DFT results

compound, symmetry, system, method, result
monoclinic Ru3Cr3P2, Pm, -1% (010) biaxial strain, PET-MAD-S 1.6 (machine-learned potential), strain-induced change in total energy 3.844 meV per atom; average in-plane stress (tensile positive) -4.893 GPa
trigonal Mo2Se3Te, P3m1, "ε_[11-20] = +2.4%, uniaxial", PBE+D3(BJ), strain-induced change in total energy 5.456 meV per atom; σ_uniaxial (tensile > 0) 3.496 GPa